Calculations on substitutional lithium on the zinc site in zinc-blende ZnSe (defect charge -1, local symmetry Td) with PBEsol at r2SCAN's lattice yield an average Li–Se bond length (4 bonds of the defect Li, 64-site supercell, single k-point) of 2.474 Å.